rev-vdW-DF2 gives antiperovskite CSc3Tl a lowest optical phonon frequency at Γ (imaginary shown as negative) of 118.9 cm⁻¹.